First-principles data

1. chalcopyrite silver aluminum telluride: DFT (r2SCAN) ρ 5.278 g/cm^3, average nearest-neighbour interatomic distance 2.675 Å, unit cell dimension a 6.369 Å, unit cell dimension c 12.10 Å, mean distance between the aluminum site and the 4 closest atoms 2.634 Å; vs expt.: a = 6.309, c = 11.85 Å (chalcopyrite, 298 K)
2. PbTi$_{2}$SnO$_{6}$ (P4/mmm), pressure: 6 GPa: DFT (PBEsol) mean atomic volume 12 Å3/atom
3. HfPdSi2 (Pmma): SevenNet-l3i5 (machine-learned potential) G$_{Hill}$ 40.10 GPa, modulus of elasticity (Hill average) 108.1 GPa, ν$_{VRH}$ 0.348, polycrystalline longitudinal sound velocity 4.489 km/s, transverse sound velocity v$_{t}$ of the polycrystalline aggregate 2.165 km/s, Debye temperature derived from elastic moduli 284.3 K
4. trigonal S1 Se1 Te1 Zn3 (P3m1, No. 156): DFT (PBE) bulk modulus K 54 GPa
5. GaAlNP (P3m1): DFT (PBEsol) ΔH$_{f}$ -0.5 eV/atom
6. Fe$_{2}$IrGa (Fm$\bar{3}$m): DFT (PBEsol) mean atomic volume 13 Å3/atom
7. KYO$_{2}$ (R$\bar{3}$m): DFT (PBEsol) (remark: doubtful: it includes the strain energy of another functional's geometry) ΔH$_{f}$ -3.0 eV/atom
8. MgCo$_{2}$O$_{3}$ (P3m1): rigid-ion Morse (force field) (remark: not the ground state) mean atomic volume 12 Å3/atom
9. InGaAl2Sb4 (P-4m2): DFT (PBE) ΔH$_{f}$ -0.1 eV/atom
10. MoW$_{3}$S$_{2}$Se$_{6}$, 2D form, in-plane strain: +2%, biaxial: GFN1-xTB (tight binding) E$_{strained}$ − E$_{unstrained}$ 8.910 meV/atom, mean in-plane stress (σ$_{xx}$ + σ$_{yy}$)/2 (negative in compression) 2.207 N/m
11. WMoSTe3 (Pmc21), +3% biaxial strain in the (001) plane, other dimensions held: HSE06@PBE (remark: doubtful: the step to a band edge, which was taken from another method's bands, may not hold here) calculated energy gap 0.8 eV
12. AuCoAs (P-62m), at 2.5 GPa: DFT (PBEsol) unit cell dimension a 7.236 Å, unit cell dimension c 2.915 Å, ρ 12.47 g/cm^3, average nearest-neighbour interatomic distance 2.516 Å, longest Co–neighbour distance in the first coordination sphere 2.915 Å, relative volume variation -1.785 %
13. tetragonal zirconia, +1% [001] uniaxial strain, lateral dimensions fixed: DFT (PBEsol) E$_{strained}$ − E$_{unstrained}$ 0.848 meV/atom, applied uniaxial stress (σ > 0 for tension) 3.001 GPa
14. Pb3SeO6 (Cmcm), at 1.5 GPa: r2SCAN+rVV10 (remark: doubtful) orientationally averaged effective hole mass (harmonic average) 2.766 m0
15. MoVN$_{2}$ (P4/mmm), pressure: 2.5 GPa: PBE+SOC electronic density of states near the Fermi level (within about 0.2 eV) 0.753 states/eV per atom
16. zinc-blende ZnTe, uniaxial strain ∥ [110]: -3%: DFT (PBE) ρ 5.512 g/cm^3, average nearest-neighbour interatomic distance 2.655 Å, minimum first-shell distance around Te 2.655 Å, longest Te–neighbour distance in the first coordination sphere 2.673 Å, avg. transverse strain ε$_{T}$ 0.797 %; vs expt.: unstrained ZnTe (zincblende, F-43m): density 5.636 g/cm³
17. GeSiO$_{4}$ (P321), uniaxial strain ∥ [0001]: -1%: PET-MAD-S 1.6+D3(BJ) (machine-learned potential) mean atomic volume 16 Å3/atom
18. Cd$_{2}$STe (P$\bar{4}$m2): PW91 frequency of the lowest Γ-point optical mode (negative values denote imaginary frequencies) 39.20 1/cm
19. antiperovskite tetracobalt nitride: r2SCAN+rVV10 magnetic moment per atom 1.3 Bohr magnetons per atom
20. tetragonal Cr1 Fe1 Ni3 Pt3 (P-4m2, No. 115): DFT (PBEsol) (remark: doubtful: it includes the strain energy of another functional's geometry) ΔH$_{f}$ -0.1 eV/atom
21. CsTlNb2O7 (P4/mmm), on the lattice of CsBiNb2O7: DFT (PBEsol) average nearest-neighbour interatomic distance 2.106 Å, mean distance between the thallium site and the 12 closest atoms 2.717 Å
22. GeSi$_{3}$O$_{8}$ (C2): DFT (PBE) unit cell dimension a 7.198 Å, cell parameter along the b axis 7.194 Å, unit cell dimension c 7.101 Å, ρ 2.573 g/cm^3, average nearest-neighbour interatomic distance 1.639 Å, lattice angle β of the conventional cell 90.29 °
23. Ba2SiN2Cl2 (C2/m), at 2 GPa: DFT (PBEsol) calculated E$_{g}$ (direct) 3.165 eV
24. CrBiMoSb3 (Pm), +1.2% uniaxial strain along [100]: PW91 (remark: doubtful) mean atomic volume 26 Å3/atom